Calculated properties

crystal	space group	case	method	substitutional energy [eV]
AlNi<sub>4</sub>Ca<sub>2</sub>Si<sub>3</sub>	#21	Si-site Ge (4-fold site), sublattice concentration 1/9	r2SCAN+SOC	0.19